Computed values

r²SCAN run on YCoRhGe2 (I-4m2) finished: 11 component of the elastic stiffness tensor in Voigt notation = 196 GPa, 12 component of the elastic stiffness tensor in Voigt notation = 71.1 GPa, 13 component of the elastic stiffness tensor in Voigt notation = 102 GPa, 33 component of the elastic stiffness tensor in Voigt notation = 210 GPa, 44 component of the elastic stiffness tensor in Voigt notation = 69.1 GPa, 66 component of the elastic stiffness tensor in Voigt notation = 49.4 GPa
r2SCAN+U run on Zn2NiWO6 (P21/c) finished: 44 component of the elastic stiffness tensor in Voigt notation = 68.5 GPa, 55 component of the elastic stiffness tensor in Voigt notation = 86.7 GPa, 66 component of the elastic stiffness tensor in Voigt notation = 77.9 GPa, 15 component of the elastic stiffness tensor in Voigt notation = 3.8 GPa, 25 component of the elastic stiffness tensor in Voigt notation = 5.3 GPa, 35 component of the elastic stiffness tensor in Voigt notation = -10.3 GPa
r²SCAN run on Sr3Zn2Ga4 (C2/m) finished: 46 component of the elastic stiffness tensor in Voigt notation = -4.0 GPa
r²SCAN run on ZrGaSi (Cmcm) finished: 11 component of the elastic stiffness tensor in Voigt notation = 214 GPa, 12 component of the elastic stiffness tensor in Voigt notation = 67.4 GPa, 13 component of the elastic stiffness tensor in Voigt notation = 113 GPa, 22 component of the elastic stiffness tensor in Voigt notation = 165 GPa, 23 component of the elastic stiffness tensor in Voigt notation = 62.8 GPa, 33 component of the elastic stiffness tensor in Voigt notation = 230 GPa
r2SCAN+rVV10 run on PbSe3 (P21/m) finished: 46 component of the elastic stiffness tensor in Voigt notation = 1.4 GPa
r2SCAN+rVV10 run on AsS2 (C2) finished: 46 component of the elastic stiffness tensor in Voigt notation = -4.1 GPa
r²SCAN run on ZrIrGe (Pnma) finished: 44 component of the elastic stiffness tensor in Voigt notation = 102 GPa, 55 component of the elastic stiffness tensor in Voigt notation = 107 GPa, 66 component of the elastic stiffness tensor in Voigt notation = 102 GPa
r²SCAN run on Zr2Ta2Rh (I4/mmm) finished: 11 component of the elastic stiffness tensor in Voigt notation = 232 GPa, 12 component of the elastic stiffness tensor in Voigt notation = 124 GPa, 13 component of the elastic stiffness tensor in Voigt notation = 127 GPa, 33 component of the elastic stiffness tensor in Voigt notation = 236 GPa, 44 component of the elastic stiffness tensor in Voigt notation = 59.9 GPa, 66 component of the elastic stiffness tensor in Voigt notation = 57.6 GPa
r²SCAN run on YFe4Si2 (Pnnm) finished: 11 component of the elastic stiffness tensor in Voigt notation = 181 GPa, 12 component of the elastic stiffness tensor in Voigt notation = 87.6 GPa, 13 component of the elastic stiffness tensor in Voigt notation = 120 GPa, 22 component of the elastic stiffness tensor in Voigt notation = 240 GPa, 23 component of the elastic stiffness tensor in Voigt notation = 61.0 GPa, 33 component of the elastic stiffness tensor in Voigt notation = 265 GPa
r2SCAN+U+rVV10 run on Ge2VF8 (P-1) finished: 11 component of the elastic stiffness tensor in Voigt notation = 23.0 GPa, 12 component of the elastic stiffness tensor in Voigt notation = 6.5 GPa, 13 component of the elastic stiffness tensor in Voigt notation = 3.8 GPa, 22 component of the elastic stiffness tensor in Voigt notation = 61.2 GPa, 23 component of the elastic stiffness tensor in Voigt notation = 18.2 GPa, 33 component of the elastic stiffness tensor in Voigt notation = 40.5 GPa
r2SCAN+U+rVV10 run on NH4V3O7 (P-1) finished: 44 component of the elastic stiffness tensor in Voigt notation = 29.7 GPa, 55 component of the elastic stiffness tensor in Voigt notation = 34.4 GPa, 66 component of the elastic stiffness tensor in Voigt notation = 50.9 GPa, 14 component of the elastic stiffness tensor in Voigt notation = -10.9 GPa, 15 component of the elastic stiffness tensor in Voigt notation = -3.6 GPa, 16 component of the elastic stiffness tensor in Voigt notation = -4.0 GPa
r²SCAN run on LiEu2(CN2)Br3 (Fd-3m) finished: 11 component of the elastic stiffness tensor in Voigt notation = 73.2 GPa, 12 component of the elastic stiffness tensor in Voigt notation = 26.8 GPa, 44 component of the elastic stiffness tensor in Voigt notation = 12.6 GPa
r²SCAN run on Ta3Cr8Al (P3m1) finished: 11 component of the elastic stiffness tensor in Voigt notation = 383 GPa, 12 component of the elastic stiffness tensor in Voigt notation = 179 GPa, 13 component of the elastic stiffness tensor in Voigt notation = 172 GPa, 33 component of the elastic stiffness tensor in Voigt notation = 385 GPa, 44 component of the elastic stiffness tensor in Voigt notation = 77.7 GPa, 14 component of the elastic stiffness tensor in Voigt notation = 2.0 GPa
r²SCAN run on SrCo3P2 (C2/m) finished: 44 component of the elastic stiffness tensor in Voigt notation = 73.4 GPa, 55 component of the elastic stiffness tensor in Voigt notation = 65.9 GPa, 66 component of the elastic stiffness tensor in Voigt notation = 77.2 GPa, 15 component of the elastic stiffness tensor in Voigt notation = -14.4 GPa, 25 component of the elastic stiffness tensor in Voigt notation = 9.8 GPa, 35 component of the elastic stiffness tensor in Voigt notation = 26.3 GPa
r2SCAN+rVV10 run on BaSrMnS3 (Pnma) finished: 11 component of the elastic stiffness tensor in Voigt notation = 55.3 GPa, 12 component of the elastic stiffness tensor in Voigt notation = 39.3 GPa, 13 component of the elastic stiffness tensor in Voigt notation = 33.6 GPa, 22 component of the elastic stiffness tensor in Voigt notation = 94.8 GPa, 23 component of the elastic stiffness tensor in Voigt notation = 33.3 GPa, 33 component of the elastic stiffness tensor in Voigt notation = 84.8 GPa
r²SCAN run on Ru3AlSi2 (P4/mmm) finished: 11 component of the elastic stiffness tensor in Voigt notation = 510 GPa, 12 component of the elastic stiffness tensor in Voigt notation = 142 GPa, 13 component of the elastic stiffness tensor in Voigt notation = 139 GPa, 33 component of the elastic stiffness tensor in Voigt notation = 478 GPa, 44 component of the elastic stiffness tensor in Voigt notation = 82.0 GPa, 66 component of the elastic stiffness tensor in Voigt notation = 109 GPa
r²SCAN run on ZrPd4Zn5 (P4/mmm) (remark: elastically unstable) finished: 11 component of the elastic stiffness tensor in Voigt notation = 150 GPa, 12 component of the elastic stiffness tensor in Voigt notation = 155 GPa, 13 component of the elastic stiffness tensor in Voigt notation = 128 GPa, 33 component of the elastic stiffness tensor in Voigt notation = 191 GPa, 44 component of the elastic stiffness tensor in Voigt notation = 79.2 GPa, 66 component of the elastic stiffness tensor in Voigt notation = 86.3 GPa
r2SCAN+U run on MnVWO6 (P-1) finished: 11 component of the elastic stiffness tensor in Voigt notation = 284 GPa, 12 component of the elastic stiffness tensor in Voigt notation = 118 GPa, 13 component of the elastic stiffness tensor in Voigt notation = 67.4 GPa, 22 component of the elastic stiffness tensor in Voigt notation = 256 GPa, 23 component of the elastic stiffness tensor in Voigt notation = 64.6 GPa, 33 component of the elastic stiffness tensor in Voigt notation = 147 GPa
r²SCAN run on NiPd (C2/m) finished: 46 component of the elastic stiffness tensor in Voigt notation = 22.4 GPa
r²SCAN run on ordered Hf2In0.5Ga0.5N (P-6m2) finished: 11 component of the elastic stiffness tensor in Voigt notation = 305 GPa, 12 component of the elastic stiffness tensor in Voigt notation = 85.2 GPa, 13 component of the elastic stiffness tensor in Voigt notation = 106 GPa, 33 component of the elastic stiffness tensor in Voigt notation = 270 GPa, 44 component of the elastic stiffness tensor in Voigt notation = 113 GPa
r²SCAN run on CaPtO3 (Cmcm) finished: 44 component of the elastic stiffness tensor in Voigt notation = 71.8 GPa, 55 component of the elastic stiffness tensor in Voigt notation = 50.6 GPa, 66 component of the elastic stiffness tensor in Voigt notation = 93.0 GPa
r²SCAN run on Y2Rh2Zn (Immm) finished: 11 component of the elastic stiffness tensor in Voigt notation = 166 GPa, 12 component of the elastic stiffness tensor in Voigt notation = 103 GPa, 13 component of the elastic stiffness tensor in Voigt notation = 86.0 GPa, 22 component of the elastic stiffness tensor in Voigt notation = 188 GPa, 23 component of the elastic stiffness tensor in Voigt notation = 55.2 GPa, 33 component of the elastic stiffness tensor in Voigt notation = 176 GPa
r²SCAN run on M-type LuTaO4 finished: 46 component of the elastic stiffness tensor in Voigt notation = -7.3 GPa
r²SCAN run on MgZn3Ga (P21/m) finished: 11 component of the elastic stiffness tensor in Voigt notation = 78.6 GPa, 12 component of the elastic stiffness tensor in Voigt notation = 38.4 GPa, 13 component of the elastic stiffness tensor in Voigt notation = 38.1 GPa, 22 component of the elastic stiffness tensor in Voigt notation = 151 GPa, 23 component of the elastic stiffness tensor in Voigt notation = 42.7 GPa, 33 component of the elastic stiffness tensor in Voigt notation = 78.8 GPa
r²SCAN run on Tb(SO4)(OH) (P21/c) finished: 44 component of the elastic stiffness tensor in Voigt notation = 42.1 GPa, 55 component of the elastic stiffness tensor in Voigt notation = 36.3 GPa, 66 component of the elastic stiffness tensor in Voigt notation = 50.5 GPa, 15 component of the elastic stiffness tensor in Voigt notation = -3.6 GPa, 25 component of the elastic stiffness tensor in Voigt notation = 3.8 GPa, 35 component of the elastic stiffness tensor in Voigt notation = 2.0 GPa
r²SCAN run on Fe2Pd8Bi (C2/m) finished: 46 component of the elastic stiffness tensor in Voigt notation = 3.0 GPa
r²SCAN run on CaAg2GeF8 (P2/m) finished: 46 component of the elastic stiffness tensor in Voigt notation = 1.4 GPa
r²SCAN run on ScPt5As (P4/mmm) finished: 11 component of the elastic stiffness tensor in Voigt notation = 294 GPa, 12 component of the elastic stiffness tensor in Voigt notation = 175 GPa, 13 component of the elastic stiffness tensor in Voigt notation = 160 GPa, 33 component of the elastic stiffness tensor in Voigt notation = 285 GPa, 44 component of the elastic stiffness tensor in Voigt notation = 74.7 GPa, 66 component of the elastic stiffness tensor in Voigt notation = 109 GPa
r²SCAN run on ScNiGa5 (P4/mmm) finished: 11 component of the elastic stiffness tensor in Voigt notation = 190 GPa, 12 component of the elastic stiffness tensor in Voigt notation = 32.3 GPa, 13 component of the elastic stiffness tensor in Voigt notation = 64.6 GPa, 33 component of the elastic stiffness tensor in Voigt notation = 181 GPa, 44 component of the elastic stiffness tensor in Voigt notation = 37.8 GPa, 66 component of the elastic stiffness tensor in Voigt notation = 46.5 GPa
r2SCAN+rVV10 run on PbHg2S2I2 (P4/mbm) finished: 11 component of the elastic stiffness tensor in Voigt notation = 47.6 GPa, 12 component of the elastic stiffness tensor in Voigt notation = 28.6 GPa, 13 component of the elastic stiffness tensor in Voigt notation = 27.3 GPa, 33 component of the elastic stiffness tensor in Voigt notation = 40.6 GPa, 44 component of the elastic stiffness tensor in Voigt notation = 17.1 GPa, 66 component of the elastic stiffness tensor in Voigt notation = 15.4 GPa
r2SCAN+rVV10 run on ordered Ba1.5Sr0.5Cu (C2/m) finished: 11 component of the elastic stiffness tensor in Voigt notation = 19.7 GPa, 12 component of the elastic stiffness tensor in Voigt notation = 7.8 GPa, 13 component of the elastic stiffness tensor in Voigt notation = 6.9 GPa, 22 component of the elastic stiffness tensor in Voigt notation = 36.7 GPa, 23 component of the elastic stiffness tensor in Voigt notation = 6.4 GPa, 33 component of the elastic stiffness tensor in Voigt notation = 20.3 GPa
r2SCAN+rVV10 run on KPt2Te3 (R-3m) finished: 11 component of the elastic stiffness tensor in Voigt notation = 80.4 GPa, 12 component of the elastic stiffness tensor in Voigt notation = 28.8 GPa, 13 component of the elastic stiffness tensor in Voigt notation = 17.9 GPa, 33 component of the elastic stiffness tensor in Voigt notation = 29.2 GPa, 44 component of the elastic stiffness tensor in Voigt notation = 10.2 GPa, 14 component of the elastic stiffness tensor in Voigt notation = -1.3 GPa